Simulation summary

* OH on clean 4H-SiC(11-20), coverage 0.93 per nm², intact: r2SCAN+rVV10 net Bader charge of the adsorbate -0.85 e, vacuum level shift ΔE_vac due to adsorption 0.05 eV, absolute value of the Hirshfeld magnetic moment on the adsorbate 0.00 μB
* reaction SiH2(SiH3)-SiH3 + F⁻ (Si-Si cleavage, aqueous, Si cluster model), 4 further explicit waters, etchant at 1 mol/L, associative path: PBE0-D3(BJ)/SMD//B3LYP-D4 (remark: this method missed its lab check) reactant-complex free energy at 25 °C, referenced to the free reactants 33.6 kJ/mol, free energy of the Si–F bond-forming transition state TS1 relative to the isolated reactants at 25 °C 66.7 kJ/mol, relative free energy ΔG of the adduct IM1 at 25 °C (separated reactants taken as zero) 54.5 kJ/mol, Gibbs energy of the second transition state relative to the separated reactants (Si-O forms and Si-Si breaks, 25 °C) 111.5 kJ/mol, G(INT2) − G(separated reactants) at 25 °C (bond broken, new group on the center) 99.6 kJ/mol, G_rel of the 3rd TS (2 H transfers, T = 25 °C, separated reactants as reference) 109.3 kJ/mol
* transition state 2 in the aqueous-phase scission of the Si-Si bond of Si(SiH3)F2-SiH3, a cluster model of Si, by the HF2⁻ anion, 2 further explicit waters, etchant at 1 mol/L, associative path; at this point: Si-Si breaks: ωB97M-V/SMD//B3LYP-D4 WBI of the Si–Si bond to the leaving group 0.21, IAO partial charge of the central Si 1.58 e, IAO charge q(Si) of the leaving atom -0.22 e
* amorphous In-Ga-Zn oxide (In:Ga:Zn = 3:1:2), In atom (with a share of the trapped electrons; neighbours O at 2.08, 2.09, 2.14 and 2.14 Å; H at 1.98 Å; nearest metal Zn at 3.11 Å; 1.98 Å from the defect) at an O vacancy with one H 3.3 Å away (charge -1; as H on metal; the missing O was bonded to 3 In and 1 Zn; the metals nearest to the vacant site are In at 1.7 Å, In at 2.1 Å, In at 2.5 Å, In at 2.7 Å and Zn at 3.7 Å): LAK on r2SCAN geometries (remark: such values missed their lab check, which had only other elements; a learned potential made the glass; it may ionize in a larger cell; metals trap two of the electrons, and in HSE06 such forms are almost never as stable as charge +1) C_Q(¹¹⁵In) -134 MHz, asymmetry ηQ of the quadrupole coupling tensor 0.51
* gas-phase dissociative ionization e⁻ + SiCl2(NHtBu) → SiCl2 + NHtBu⁺ (rearranged) + 2 e⁻: CCSD(T)//ωB97X-D3(BJ) (remark: not checked against measurements) Eth (thermochemical, 0 K) 7.59 eV
* AlTi2N in No. 194, added Mo atom, having taken the site of one Al, which it pushed off: r2SCAN magnetic moment on the Mo atom 0 μB, trace of the relaxation volume tensor 13.5 Å3, d_min(Mo-Al) 2.58 angstrom, d_min(Mo-Ti) 2.78 angstrom
* SrF2(111), reaction Sr(py)* + pyridine(g) → Sr(py)2* (py = pyridine) at a top Sr atom (originally bonded to 7 F), 1.29 nm² cell: ωB97M-V//r2SCAN+rVV10 (remark: not checked against measurements; a state may be metastable; crowded by its periodic images) ΔE of ligand uptake -0.38 eV
* 5-fold site on the GaF3(01-12) surface, reaction Ga* + 3 F* + 2 CF3COOH(g) → Ga vacancy + GaF(CF3COO)2(g) + 2 HF(g) at a top Ga atom (originally bonded to 5 F), 2.01 nm² cell: r2SCAN+rVV10 (remark: this method missed its lab check on which materials etch) overall reaction energy per removed atom 4.32 eV
* InAlP2 (P-4m2) with O on 6.25% of the P sites (1.4×10²¹ cm⁻³), ordered alloy, periodic array of neutral dopants, at the undoped r2SCAN lattice, no spin-orbit coupling: LAK on r2SCAN geometries (remark: not checked against measurements) doping-induced valence band edge shift (aligned at the host cores) -0.096 eV, fraction of spectral weight preserved at the valence band edge 81 %, fraction of the valence band edge state on oxygen 1.3 %, energy of the minority-spin valence band edge relative to the majority-spin edge 0.021 eV, CBM shift upon doping, with host-core alignment 0.146 eV, retained spectral weight at the conduction band minimum (CBM) 69 %
* amorphous InZnO_x (In/Zn = 5/1), Zn atom (bonded to 4 O; 3.59 Å from the defect) at an O vacancy holding one H (charge +1; as H on metal; the missing O was bonded to 3 In; nearest metals In at 2.0 Å, In at 2.0 Å, In at 2.2 Å, Zn at 3.3 Å and In at 3.6 Å): r2SCAN (remark: such values missed their lab check; a learned potential made the glass) electric quadrupole interaction constant C_Q(⁶⁷Zn) 37.6 MHz, asymmetry ηQ of the quadrupole coupling tensor 0.13
* vapor-phase protonolysis of V(N(CH3)2)4 with N2H4, yielding V(N(CH3)2)3(NH2NH) + HN(CH3)2: ωB97M-V//ωB97X-D3(BJ) (remark: this method missed its lab check on transition metals' reaction enthalpies) enthalpy of reaction at 298 K 0.9 kJ/mol, ΔGr at 1 bar and 100 °C -4.0 kJ/mol, ΔGr at 1 bar and 200 °C -5.8 kJ/mol, ΔGr at 1 bar and 300 °C -7.7 kJ/mol, ΔGr at 1 bar and 400 °C -9.8 kJ/mol
* unpassivated clean GaN(10-10) surface, reaction N2H4(g) → NH2* + NH2* (dissociative adsorption; NH2 goes to the Ga atom and NH2 to the N atom) at two bonded surface atoms (bare Ga and bare N), 1.32 nm² cell: r2SCAN+rVV10 new N-Ga bond length in the product 1.85 angstrom, N-N internuclear distance across the new bond in the optimized product structure 1.48 angstrom